Simulation summary

Formula, Symmetry, Case, Theory, Remark, Result
"a 3-atom Nb cluster on bare WC(0001), ending in W", -, "lowest form found, unreacted with the surface", DFT (PBEsol), the same calculation in r2SCAN+rVV10 missed its lab check, binding energy per atom against isolated adatoms (positive if bound) 0.47 eV; energy to detach one atom as an isolated adatom 0.73 eV; energy per atom relative to the bulk metal 0.75 eV
reaction SiCH3* + H* → CH4* + Si* on Si-terminated HfSi(210) (axes b < c < a), -, -, r²SCAN+rVV10//rev-vdW-DF2, "the same calculation in rev-vdW-DF2 missed its lab check; a lower path, on which other bonds change too, may exist", activation barrier from the separately adsorbed reactants 2.09 eV
alpha-quartz SiO2, #154, "interstitial B (B_i), net spin moment: 0 μB for charge +1, 1 μB for charge 0, metastable defect configuration for charge +1", HISS, one charge is never the lowest (negative U); such values missed their lab check, emission width at 0 K (electron capture at charge +1) 0.64 eV; emission width at 0 K (hole capture at charge 0) 0.62 eV
amorphous In-Ga-Zn oxide (In:Ga:Zn = 1:2:1), -, "24 non-hydroxyl O atoms (those within 4 Å of the defect) at an O vacancy with two H 2.2 and 4.7 Å away (charge +2; as one H on metal and a hydroxyl; the missing O was bonded to 2 In, 1 Ga and 1 Zn; the metals nearest to the vacant site are Zn at 2.0 Å, Ga at 2.1 Å, In at 2.5 Å, In at 2.9 Å and Ga at 3.2 Å)", DFT (r2SCAN), "not checked against measurements; a learned potential made the glass; without the cell's charged background, about 0.2 eV higher per unit of positive charge", mean initial-state O 1s binding-energy shift (relative to the same atoms without the defect) 0.13 eV